Calculations on Si segregant at the Σ11 (113)[1-10] STGB in fcc Rh (0.84 nm² per solute atom) with r²SCAN (remark: not checked against measurements) yield an E_seg^FS (substitutional site in bulk Rh → most stable site on either fracture surface, negative = bound) of -0.85 eV.